First-principles data

crystal; space group; system; method; remark; result
monoclinic ZrO₂; P2₁/c; Ti at the Zr position; hybrid DFT (HSE06); "less sure for a partly filled d or f shell; the host's gap may be too narrow; this method missed its lab check"; "charge-state transition level (0/-) referenced to the VBM 3.75 eV; charge-state transition level (0/-) under the CBM 1.51 eV"
3C-SiC; F4̄3m; Ge at the C position; DD-RSH-CAM; -; "charge-state transition level (+/0) referenced to the VBM 0.61 eV; charge-state transition level (+/0) under the CBM 1.84 eV"
rock-salt MgO; -; interstitial As atom; r2SCAN with HSE06 band edges; "a lower state may be missing; an unsure finite-size correction; the host's gap may be too narrow"; "charge-state transition level (3+/+) referenced to the VBM 3.31 eV; charge-state transition level (3+/+) under the CBM 3.23 eV"
Rh_W in free-standing monolayer 2H-WS₂; -; -; rev-vdW-DF2; such values missed their lab check; "charge-state transition level (2+/+) referenced to the VBM -0.67 eV; charge-state transition level (2+/+) under the CBM 2.53 eV; (+2/+1) charge transition level relative to the vacuum level -6.60 eV; charge-state transition level (+/0) referenced to the VBM 0.39 eV; charge-state transition level (+/0) under the CBM 1.47 eV; (+1/0) charge transition level relative to the vacuum level -5.54 eV"
alpha-As₂Te₃; C2/m; H at the Te position, on the 4i site with 3 As neighbours at a mean 2.80 Å; DD-RSH-CAM; "a lower state may be missing; spin-orbit coupling matters here, and is left out; a charge may not be stable; this method missed its lab check"; "charge-state transition level (+/-) referenced to the VBM 0.56 eV; charge-state transition level (+/-) under the CBM 0.05 eV"
rhombohedral MoS₂; -; interstitial N atom; r2SCAN+rVV10 with HSE06 band edges; "a lower state may be missing; a charge may not be stable"; "charge-state transition level (+/0) referenced to the VBM 0.02 eV; charge-state transition level (+/0) under the CBM 1.41 eV"
m-HfO₂; -; P at the O position, on the O site with 4 Hf neighbours at a mean 2.20 Å, net spin 1 μB at charge +4 and 0 μB at charge +3; DD-r2SCAN; "it has rearranged away from the named sites; one charge is never the lowest (negative U)"; "charge-state transition level (4+/3+) referenced to the VBM 2.19 eV; charge-state transition level (4+/3+) under the CBM 4.39 eV"
alpha-Al₂O₃; R3̄c; interstitial Ar atom; G₀W₀@r2SCAN + r2SCAN relaxation energies; "the carriers may be the host's own; a lower state may be missing; the guest may have taken a host atom's site; the host's gap may be too narrow; the carriers probably lie mostly on the host's atoms; not converged with the cell's size; not checked against measurements"; charge-state transition level (2+/0) referenced to the VBM 3.19 eV